{"formula": "Heusler Ni2MnSb", "observed": "saturation moment per atom 0.825 μB", "xc": "DFT-r2SCAN", "net magnetic moment μ [Bohr magnetons per atom]": 1.08}
{"formula": "Sb2Te5O16F8", "sg": "P-1", "xc": "HSE06+D3", "net magnetic moment μ [Bohr magnetons per atom]": 0.00}
{"formula": "UCr2Si2", "sg": "I4/mmm", "xc": "DFT-PBE", "net magnetic moment μ [Bohr magnetons per atom]": 0.46}
{"formula": "Y2BiO4I", "sg": "P4/mmm", "xc": "DFT-r2SCAN", "net magnetic moment μ [Bohr magnetons per atom]": 0.00}
{"formula": "chalcopyrite CuBSe2", "sg": "I-42d", "xc": "r2SCAN+rVV10", "net magnetic moment μ [Bohr magnetons per atom]": 0.00}
{"formula": "La2CuSi2", "sg": "Cmcm", "xc": "DFT-PBEsol", "net magnetic moment μ [Bohr magnetons per atom]": 0.00}
{"formula": "Pd4Pb5", "sg": "R-3m", "xc": "DFT-r2SCAN", "net magnetic moment μ [Bohr magnetons per atom]": 0.00}
{"formula": "La2ThAl4", "sg": "Immm", "xc": "DFT-r2SCAN", "net magnetic moment μ [Bohr magnetons per atom]": 0.14}
{"formula": "LiCl·H2O", "sg": "Amm2", "xc": "DFT-r2SCAN", "net magnetic moment μ [Bohr magnetons per atom]": 0.00}
{"formula": "ReIr2", "sg": "I4/mmm", "xc": "DFT-PBE", "net magnetic moment μ [Bohr magnetons per atom]": 0.00}
{"formula": "NaCaYCl6", "sg": "R3", "xc": "r2SCAN+rVV10", "net magnetic moment μ [Bohr magnetons per atom]": 0.00}
{"formula": "elpasolite Cs2NaTbCl6", "xc": "r2SCAN+rVV10", "remark": "4f moments left out", "net magnetic moment μ [Bohr magnetons per atom]": 0.00}
{"formula": "LiYTiO4", "sg": "Pnma", "xc": "DFT-r2SCAN", "net magnetic moment μ [Bohr magnetons per atom]": 0.00}
{"formula": "AcCu", "sg": "Pnma", "xc": "DFT-r2SCAN", "net magnetic moment μ [Bohr magnetons per atom]": 0.00}
{"formula": "Ba3Al5", "sg": "P63/mmc", "xc": "DFT-PBE", "net magnetic moment μ [Bohr magnetons per atom]": 0.00}
{"formula": "DyHfGa6", "sg": "Fm-3m", "xc": "BEEF-vdW", "remark": "4f moments left out", "net magnetic moment μ [Bohr magnetons per atom]": 0.00}
{"formula": "zavaritskite (BiOF)", "sg": "P4/nmm", "xc": "optB86b-vdW", "net magnetic moment μ [Bohr magnetons per atom]": 0.00}
{"formula": "In2TeO6", "sg": "P42/mnm", "xc": "HSE06+D3", "net magnetic moment μ [Bohr magnetons per atom]": 0.00}
{"formula": "Y3Ni2PdTl3", "sg": "P-62m", "xc": "DFT-r2SCAN", "net magnetic moment μ [Bohr magnetons per atom]": 0.00}
{"formula": "BaCu2S2", "sg": "P42/m", "xc": "DFT-r2SCAN", "net magnetic moment μ [Bohr magnetons per atom]": 0.00}
{"formula": "LiBeAs", "sg": "P4/nmm", "xc": "r2SCAN+rVV10", "net magnetic moment μ [Bohr magnetons per atom]": 0.00}
{"formula": "ErRh4B4", "sg": "P42/nmc", "observed": "saturation moment per atom 0.944 μB (single crystal, saturation magnetization)", "xc": "DFT-r2SCAN", "remark": "4f moments left out", "net magnetic moment μ [Bohr magnetons per atom]": 0.00}
{"formula": "TlSrLuO4", "sg": "Pnma", "xc": "r2SCAN+rVV10", "net magnetic moment μ [Bohr magnetons per atom]": 0.00}
{"formula": "Rh2PdPt", "sg": "R3m", "xc": "DFT-r2SCAN", "remark": "the magnetic order is undecided", "net magnetic moment μ [Bohr magnetons per atom]": 0.21}